| Formula | Case | Method | Remark | log10 of the surface reaction rate constant relative to the adsorbed state, k in s⁻¹, T = 400 °C |
|---|---|---|---|---|
| amorphous SiO2 with 4.1 OH per nm² | reaction O-[C4H12NSi]* + WCl5 → O-WCl4* + [C4H12NSi]Cl at a full inhibitor layer of bis(dimethylamino)dimethylsilane (bound by SiMe2(NMe2)2 + H* → SiC4H12N* + C2H7N; 2.1 per nm²), 1.45 nm² cell, gas at 10 Pa | transition-state theory on rev-vdW-DF2//r2SCAN+rVV10 | not checked against measurements; one patch of a glass that a learned potential made; the slab has a lower form; with estimated vibrations | -8.8 |